Computed values

Ag2HgI3Br (Cm) | r2SCAN+rVV10 | E_form: -0.3 eV per atom
barium titanium selenide (BaTi4Se8) (R-3m) | r2SCAN+rVV10 | E_form: -1.5 eV per atom
HfZr2PtAu2Al3 (Amm2) | r2SCAN meta-GGA | E_form: -0.9 eV per atom
Y2Cu3Au (Imm2) | r2SCAN meta-GGA | E_form: -0.4 eV per atom
La4Y4Sc (I4/mmm) | r2SCAN meta-GGA | E_form: 0.1 eV per atom
Mg6NiCoO8 (P4/mmm) | r2SCAN+U | E_form: -2.6 eV per atom
lead uranium hafnium sulfide (PbUHfS6) (P-31c) | r2SCAN+rVV10 | E_form: -1.3 eV per atom
Cs1 K1 Po1 (P4/nmm) | r2SCAN+rVV10 | E_form: -1.1 eV per atom
Sr-Au-Cd compound SrAuCd (Pnma) | r2SCAN meta-GGA | E_form: -0.7 eV per atom
Ca2LaAg2 (P4/mbm) | r2SCAN meta-GGA | E_form: -0.2 eV per atom
Mg2TaPd3Sb3 (Cc) | r2SCAN meta-GGA | E_form: -0.6 eV per atom
zirconium aluminum germanide (Zr4AlGe) (P4/mcc) | r2SCAN meta-GGA | E_form: -0.6 eV per atom